1. Zr$_4$Au$_4$AlGa$_3$ (P$\bar{4}$3m, cubic): PBEsol volume 20 Å^3/atom
2. Ti3Pt2NiSi3 (Imm2): vdW-DF-cx (remark: doubtful: it includes the strain energy of another functional's geometry) ΔH$_f$ -0.9 eV/atom
3. SrPd$_3$Au$_2$ (P6/mmm, hexagonal): r²SCAN (remark: doubtful: two programs disagree under PBEsol) refractive index at 193 nm 1.232
4. Ni$_2$AuIn (P4/mmm, tetragonal): MACE-MPA-0 (machine-learned potential) bulk modulus B$_0$ 136 GPa